Computed values

When an O atom (bonded to 2 Ga and 2 Zn; to 1 In, 2 Ga and 1 Zn without the defect; 3.67 Å from the defect) at interstitial H (charge +1; as a hydroxyl; nearest metals In at 2.6 Å, Zn at 2.6 Å, In at 2.6 Å, Ga at 2.7 Å and Zn at 2.9 Å) in amorphous InGaZnO4 cooled from the melt at 3 K/ps is calculated with DFT (r2SCAN) (remark: such values missed their lab check; a learned potential made the glass; includes a lasting rearrangement of the glass), the nuclear quadrupole coupling constant C_Q of ¹⁷O is 3.60 MHz and the asymmetry parameter of the nuclear quadrupole interaction is 0.89.